With r2SCAN+rVV10, we obtain for an I atom (in I3Ti; bonded to Ti) of reacted TiI4 (split into I3Ti (on Ir and O) and I (on Ir)) on (111) surface of iridium with 25% of its fcc hollows occupied by oxygen in a 2×2 superstructure (surface concentration Γ = 0.98 nm⁻²) (remark: other products may be lower) a bond length I-Ti of 2.65 Å and a height above the adsorbate-free surface's top heavy atom of 3.9 Å.